gaseous C12H28GeN2S2Te (SMILES CN(C)CC(C)(C)[S][Ge]1([Te-])[S]C(C)(C)C[N+]1(C)C), from the crystal with space group P21/c, 4 formula units per primitive cell; rev-vdW-DF2; total dipole moment: 3.97 D; average Ge–Te bond length: 2.486 angstrom; average Ge–S bond length: 2.276 angstrom; average Ge–N bond length: 2.327 angstrom
Si3H8* → SiH3SiH2SiH2* + H* step on Si-terminated NbSi2(10-12) at a N(CH3)2 precoverage of 3.9 nm⁻², simulation cell of 1.53 nm² in the surface plane; rev-vdW-DF2 (remark: the surface itself rearranges; the layer rearranges into a higher form than its reference, and a lower one may exist); length of the breaking Si-H bond in the transition state: 2.04 angstrom; magnitude of the imaginary frequency at the transition state in the rigid-slab approximation: 267 cm^-1; transition-state net Bader charge of the adsorbate: -1.07 e; zero-point energy correction to the forward activation energy: -0.11 eV
GaN, nearest-neighbor Zn_Ga–F_N pair, charge 0, spin 1/2, about C1 symmetry, nucleus: Ga with 3 N at 1.95 to 1.96 Å, with the most spin; r²SCAN on HSE06 geometries (remark: this charge is never the stable one); nuclear quadrupole coupling constant (NQCC) of gallium-69: 24.6 MHz; spin-up minus spin-down electron count in the atom's Voronoi cell: 0.377 electrons
gaseous BCl3(NMe3), name: trichloro(trimethylamine)boron; CCSD(T)//ωB97X-D3(BJ) (remark: not checked against measurements; the ion is at best metastable; a dipole-bound anion wouldn't show in this basis); adiabatic EA (anion relaxes to weakly associated fragments): -0.69 eV
boundary diffusion of Cl in hcp Ru along the (10-11)[1-210] symmetric tilt boundary; DFT-PBEsol (remark: the same calculation in r2SCAN missed its lab check); total activation energy for diffusion along [1-210]: 2.61 eV; total activation energy for diffusion along [10-1-2]: 4.06 eV; activation energy difference relative to bulk diffusion, along the easiest direction: -1.47 eV; ΔQ + E_seg for the direction of lowest activation energy, with ΔQ = Q_gb − Q_bulk: -2.19 eV
TiB2 (space group P6/mmm), AlB2-type, uniaxial tension along [0001], other stress components relaxed; DFT-r2SCAN (remark: not checked against measurements; in r2SCAN an instability sets in before the peak); engineering strain at the peak of the tensile stress–strain curve: 32.5 %
clean TiO2 anatase (101), ordered monolayer of the phosphonic acid C6H6F9O3P (R-PO(OH)2 → RPO3H* + H*, R = 1H,1H,2H,2H-perfluorohexyl, H* on a surface anion); r²SCAN+rVV10 on rev-vdW-DF2 geometries (remark: not checked against measurements; a small difference, which magnifies errors); grafting energy per additional molecule between grafting densities of 2.07 and 2.58 nm⁻² (negative = favourable): -3.5 eV; grafting energy per additional molecule between grafting densities of 2.58 and 3.45 nm⁻² (negative = favourable): -2.5 eV
hexagonal CdS, Pd_i; r²SCAN+rVV10 with HSE06 band edges (remark: a lower state may be missing; such peaks were too low in GaN); emission peak energy for radiative electron capture in charge state +1: 1.01 eV
Si(OH)3-OAl(OH)3⁻ Si-O bond cleaved by H3PO4 in water (cluster model of Al silicate), explicit solvation by 3 further H2O, 1 mol dm⁻³ etchant, by an associative mechanism; ωB97M-V/SMD//B3LYP-D4 (remark: this method missed its lab check; includes the metal's uptake of water; the metal may hold too few waters; forms with a further bridge, which can be much lower, were left out); free energy of the Si–O bond-forming transition state TS1 relative to the isolated reactants at 25 °C: 42.4 kJ mol⁻¹; free energy of intermediate 1 (adduct) at 25 °C with respect to the separated reactants: 31.3 kJ mol⁻¹
the reaction HCHO* → HCO* + H* on Rh(111) precovered with 6.0 Cl per nm², 1.01 nm² cell; RPBE//rev-vdW-DF2 (remark: any barrier to entering the layer is left out); transition-state energy relative to the gas-phase reactant: 0.39 eV
α-Al2O3 (space group R-3c), As on O's site, net spin 1 μB at charge +4 and 0 μB at charge +3; HISS (remark: it has rearranged away from the named sites; an unsure charge correction; this method missed its lab check); (+3/+4) transition level above the valence band: 3.64 eV; (+3/+4) transition level below the conduction band: 5.80 eV
reaction Pt(MeCp)(CH3)3* → Pt(MeCp)(CH2)(CH3)2* + H* on Pt(111); harmonic transition-state theory on r²SCAN+rVV10//rev-vdW-DF2 (remark: the same calculation in rev-vdW-DF2 missed its lab check on barriers; an adsorbate's ring lies on the surface, and has nearly left its metal); log10 of the reverse rate constant in s⁻¹ at 300 °C, per site at unit coverages: -10.3
adsorbed Ni(CO)4 on NiSi(111) (mixed Ni/Si termination, N(CH3)2 precoverage 2.6 nm⁻²), simulation cell of 1.16 nm² in the surface plane; RPBE//rev-vdW-DF2 (remark: the same calculation in rev-vdW-DF2 missed its lab check on clean surfaces; an adsorbed state may be short-lived; it binds differently on the clean surface); change in adsorbate binding energy from the clean surface (positive = weakened, negative = strengthened): -0.28 eV
substrate-free HfO2 film with a thickness of 6 cation layers, cut parallel to the (111) plane of the polar Pca21 crystal, spontaneous polarization along c, positive termination takes up 1 OH⁻ and negative termination 1 H⁺, both per 45 Å²; PBEsol on r²SCAN+rVV10 geometries (remark: not checked against measurements; sensitive to the arrangement of H); vacuum level difference between the polar faces (positive minus negative): 0.52 eV
gaseous AlMe(SMe), name: (methanethiolato)(methyl)aluminium; binary-encounter-Bethe (BEB) theory on G0W0 levels//ωB97X-D3(BJ) (remark: not checked against measurements); k_iz (Maxwellian, T_e = 2 eV): 8.9e-16 m³/s; k_iz (Maxwellian, T_e = 3 eV): 5.4e-15 m³/s; k_iz (Maxwellian, T_e = 5 eV): 2.8e-14 m³/s; k_iz (Maxwellian, T_e = 10 eV): 1.2e-13 m³/s
stibnite Sb2S3 (space group Pnma), Sr on Sb's site, on the 4c site with 6 S neighbours at a mean 2.84 Å, with the pure elements as reservoirs; r²SCAN+rVV10 with HSE06 band edges (remark: not checked against measurements); defect formation energy at mid-gap: -4.21 eV; defect charge state q (E_F at midgap): -1 e